First-principles data

r²SCAN+rVV10 predicts that Ni2 Se2 Ta1 Te1 in P21/m (remark: metallic, and in good metals electrons carry most of the heat) has a B/G of 1.88, a speed of longitudinal sound waves of 2.85 km/s, a transverse sound velocity of 1.59 km/s, an average sound velocity of 1.77 km/s, a ΘD of 191 K and a κ_min of 0.44 W m-1 K-1.